Calculated properties

When the Ca–vacancy complex (Ca_Hf–Va_O) in monoclinic HfO2 (P2_1/c) (O site with 3 Hf ligands, mean bond length 2.08 Å, net spin moment 0 μB when the charge is 0 and 1 μB when it is -1, metastable geometry at charge -1) is calculated with r2SCAN (remark: the host also self-traps holes; such energies were too low in their lab check), the vertical photoluminescence energy for hole capture at charge -1 is 2.27 eV. When an O-vacancy complex (O_C–Va_C) in cubic diamond (C) (net spin moment: 1 μB for charge +1, 2 μB for charge 0) is calculated with DD-r2SCAN (remark: may be a broken-symmetry spin state; such values missed their lab check), the vertical emission energy for radiative capture of an electron by the defect in charge state +1 is 3.57 eV, the E_abs for electron photoemission to the conduction band from q = 0 (vertical) is 3.80 eV, the vertical photoluminescence energy for hole capture at charge 0 is 1.79 eV and the vertical photoionisation energy for hole release from charge state +1 is 2.01 eV. We ran DD-r2SCAN on Mg on Si's site next to interstitial C in 4H-SiC (P63mc) (on the quasi-cubic site of Si, net spin 0 μB at charge +2 and 1 μB at charge +1, in a metastable form at charge +2) (remark: it has rearranged away from the named sites; the same atoms are lower as another defect; such values missed their lab check) and found that its vertical emission energy for radiative capture of an electron by the defect in charge state +2 is 2.53 eV and its vertical photoionisation energy for hole release from charge state +2 is 0.97 eV. We ran HISS on Na on In's site in bixbyite In2O3 (Ia-3) (on the In site with 6 O neighbours at a mean 2.19 Å, net spin 1 μB at charge +1 and 0 μB at charge 0) (remark: the same atoms are lower as another defect; the host also self-traps holes; such values missed their lab check) and found that its vertical photoluminescence energy for hole capture at charge 0 is 0.13 eV and its vertical photoionisation energy for hole release from charge state +1 is 2.33 eV.